We ran r2SCAN+rVV10 on HfCl4 adsorbed on hydroxylated monoclinic ZrO2(-111), with 2.3 terminal OH, 2.3 bridging OH and 2.3 H2O per nm² (coverage 0.75 per nm², intact) (remark: a bond of the surface opens) and found that its Bader charge on the adsorbate (net, positive for electron loss) is -0.16 e and its ΔE_vac on adsorption is 0.96 eV.
We ran r2SCAN on r2SCAN+rVV10 geometries on a surface Si atom (bonded to Si and 2 Ge; 0.9 Å below the surface's top heavy atom; one of 2 alike) of bare Si0.5Ge0.5(100), with buckled dimers (p(2×2)) (remark: one random arrangement of the alloy) and found that its ground-state partial charge on Si from Bader analysis is 0.05 e.
When As on W's site in 2H-WSe2 in P63/mmc is calculated with DD-RSH-CAM (remark: a further charge may be stable; this method missed its lab check), the maximum stable charge state is 0.00 e.
We ran LAK on r2SCAN geometries on an O atom (bonded to 2 In and 3 Zn; to 2 In and 2 Zn without the defect; 3.58 Å from the defect) at interstitial H (charge -1; as a hydroxyl; nearest metals Ga at 2.4 Å, Ga at 2.4 Å, Zn at 2.5 Å, In at 3.1 Å and In at 3.2 Å) in a-InGaZnO₄ cooled at a rate of 3 × 10¹² K/s (remark: such values missed their lab check; a learned potential made the glass; metals trap two of the electrons, and in HSE06 such forms are almost never as stable as charge +1; includes a lasting rearrangement of the glass; the sign means little, as η is near 1) and found that its ¹⁷O quadrupolar coupling constant C_Q is -1.87 MHz.
When a single gas-phase pair of neutral Rb and Bi atoms (lowest-energy state found, zero impact parameter, as a function of c.m. collision energy) is calculated with scalar-relativistic CCSD(T) (remark: not checked against measurements), the closest-approach distance at 300 eV is 0.993 Å, the closest-approach distance at 1000 eV is 0.734 Å and the closest-approach distance at 3000 eV is 0.530 Å.
When pseudomorphic Fe on bare TiN(111), ending in Ti (2 monolayers) is calculated with r2SCAN+rVV10 (remark: the slab's magnetism may be an artefact), the work function (WF) is 3.85 eV, the minimum interatomic distance between the first monolayer and substrate Ti is 2.71 Å, the first-layer Bader charge per atom is -0.48 e, the size of the outermost atomic layer's Hirshfeld spin moment, per atom is 3.21 μ_B and the top-layer d-band center, εd − EF is -1.21 eV.
When N vacancy close to the Al₀.₂₅Ga₀.₇₅N(0001)/Al₂O₃ interface (1.5 Å into the Al0.25Ga0.75N from interface 1, the Ga face, (0001), of Al0.25Ga0.75N against Al2O3, at a site bonded to 1 Al + 3 Ga, Fermi level at the VBM of Al0.25Ga0.75N, against N2 molecules) is calculated with r2SCAN (remark: one site in one model; the defect moves or rebonds away from this site; not converged with the cell's size; not checked against measurements), the E_form(q = +3) is -0.99 eV and the E_form(q = +2) is 0.02 eV.
We ran optB88-vdW//rev-vdW-DF2 on an adlayer of atomic Br on Si-terminated tetragonal MoSi2(112) (1.24 nm² cell) (remark: not checked against measurements; the surface itself rearranges; may be far too high, as forms that rebuild the surface were set aside) and found that its E_f per adsorbate at 10.5 nm⁻² (average, referenced to Br₂(g)) is -1.19 eV.
We ran r2SCAN+rVV10 on Hf(NMe2)4 adsorbed on fluorinated monoclinic HfO2(001), with 7.6 bridging F per nm² (associative (non-dissociative) adsorption at 0.95 nm⁻²) (remark: not checked against measurements; one of several forms of this termination; the surface is metastable, as it has a lower form) and found that its adsorption energy (negative if bound) is -3.54 eV.
We ran r2SCAN ΔSCF on r2SCAN+rVV10 geometries on a C atom (in C3H9Si; bonded to 3 H and Si; one of 3 alike) of the adsorbed product of the step O-H* + SiMe3(NMe2) → O-SiMe3* + HNMe2 on GaAs(110), with one OH on each top Ga and one H on each top As (coverage 0.74 per nm²) (remark: not checked against measurements; the surface is metastable, as it has a lower form; the product may have lower forms) and found that its C 1s core-electron binding energy (CEBE) relative to that of C with 3 H and one Si as bonded neighbours in the free Me3SiNMe2 molecule is -1.10 eV, its initial-state term of the carbon 1s core-level shift (CLS), taking carbon bonded to 3 H and Si in an isolated (CH₃)₃SiN(CH₃)₂ molecule as zero is 0.09 eV and its final-state component of the C 1s CLS vs C bonded to 3 H and Si in Me3SiNMe2(g) is -1.19 eV.
When an O vacancy near the interface of orthorhombic Hf₀.₅Zr₀.₅O₂(100) on amorphous SiO₂ (1.8 Å from interface 1 on the o-Hf₀.₅Zr₀.₅O₂ side, site with 2 Hf and 1 Zr neighbours) is calculated with HSE06 (remark: one site in one model; a metastable level; this method missed its lab check; includes rebonding), the vertical level above valence band of orthorhombic Hf0.5Zr0.5O2 (charge -2 to -1) is 4.07 eV, the reorganisation energy released in charge state -1 after vertical charge transition from -2 is 0.96 eV and the ΔQ (-1/-2) is 5.5 amu^½ Å.
We ran r2SCAN with semicore states on an O atom (bonded to 1 In, 1 Ga and 2 Zn at 1.95 to 2.18 Å) in a-InGaZnO (In:Ga:Zn = 3:1:2) (non-defective cell, melt-quench realization 6) (remark: such values missed their lab check; a learned potential made the glass) and found that its ¹⁷O quadrupolar coupling constant C_Q is 0.76 MHz.
We ran transition-state theory on HSE06-D3(BJ)//r2SCAN+rVV10 on the reaction [C5H9O2]* + Ru(EtCp)2 → EtCp* + [C5H9O2]Ru(EtCp) (Ru(EtCp)2 = bis(ethylcyclopentadienyl)ruthenium) at a full inhibitor layer of pivalic acid (bound by tBuCOOH + OH* → C5H9O2* + H2O; 0.7 per nm²) on methylated amorphous SiO2 (a model of SiOCH), with 2.8 Si-CH3 and 1.4 OH per nm² (1.45 nm² cell, gas at 10 Pa) (remark: not checked against measurements; a higher saddle may lie on the way; from a constrained structure, not a true saddle; one patch of a glass that a learned potential made; the slab may have a lower form; with estimated vibrations) and found that its log10 of the net turnover frequency in s⁻¹ at 150 °C, neglecting competing reactions is -46.0, its log10 of the net turnover frequency in s⁻¹ at 250 °C, neglecting competing reactions is -37.5 and its log10 of the net turnover frequency in s⁻¹ at 350 °C, neglecting competing reactions is -31.6.
When a Ga atom (with a share of the trapped electrons; neighbours O at 1.85, 1.90 and 1.95 Å; nearest metal In at 2.61 Å; 2.29 Å from the defect) at interstitial H (charge -1; as a hydroxyl; nearest metals Zn at 2.3 Å, Ga at 2.3 Å, Zn at 2.6 Å, Zn at 2.7 Å and In at 2.7 Å) in amorphous In-Ga-Zn oxide (In:Ga:Zn = 4:2:3) is calculated with r2SCAN (remark: a learned potential made the glass; metals trap two of the electrons, and in HSE06 such forms are almost never as stable as charge +1), the defect-induced increase in the s-electron population of the atom's sphere is 0.09.
When wurtzite-type AlN with magnesium substituted on 16.7% and vanadium on 8.33% of the cation sites (stress-free, single Al₃₆Mg₈V₄N₄₈ special quasirandom structure, collective polarization reversal through the hexagonal-BN-like intermediate) is calculated with HSE06 on r2SCAN+rVV10 geometries (remark: not checked against measurements), the switching barrier Eb is 155.8 meV per formula unit.
We ran HSE06 on r2SCAN geometries on an O atom (neighbours Ga at 1.83 Å (which has 4 O), Ga at 1.92 Å (4 O), Zn at 2.02 Å (4 O), Zn at 2.03 Å (4 O); 2.63 Å from the defect) at an O vacancy holding two H (charge 0; as two H on metals; the missing O was bonded to 2 Ga and 1 Zn; nearest metals Ga at 1.9 Å, Zn at 1.9 Å, Ga at 2.2 Å, Ga at 2.8 Å and In at 3.6 Å) in a-InGaZnO (In:Ga:Zn = 2:1:1) (remark: such values missed their lab check; a learned potential made the glass; includes a lasting rearrangement of the glass) and found that its ¹⁷O quadrupolar coupling constant C_Q is 2.39 MHz and its ηQ is 0.88.